rVV10 run on V2ZrS5Te [P3m1] finished: compression modulus = 42 GPa
r2SCAN run on Hg3ZnTe4 [Pm], -3.6% uniaxial strain along [100] finished: cell parameter a = 7.230 Å, cell parameter along the b axis = 4.598 Å, unit-cell parameter c = 7.970 Å, ρ_calc = 7.381 g/cm3, ⟨d_NN⟩ = 2.731 Å, shortest center-to-vertex distance in the Te coordination polyhedron = 2.628 Å
LDA run on WRu3Si4 [R3] finished: volume per atom = 13.1 Å3/atom
PBEsol run on W3Zn2CdGe6 [Fmmm] (remark: without LO-TO splitting) finished: highest-frequency Γ mode without LO–TO splitting = 232 cm-1
PBEsol run on K2CaPbO4 [P2/m] finished: average electron effective mass = 0.35 m0
HSE06 run on MgCdZn2S4 [P-42m] finished: calculated minimum direct band gap = 3.198 eV
PBEsol run on Mn4Al3Ge [P4/mmm] finished: compression modulus = 172 GPa
PBEsol+D3 run on LiKSO4 [I-4] finished: average electron effective mass = 0.59 m0